At the rev-vdW-DF2 level, CHNH2 adsorbed on Ru(0001) shows a sum of net atomic Bader charges over the adsorbate of -0.29 e, a work function shift on adsorption at 1 adsorbate per 1.02 nm² of -0.72 eV and a highest harmonic vibrational frequency of the adsorbate of 3368 1/cm.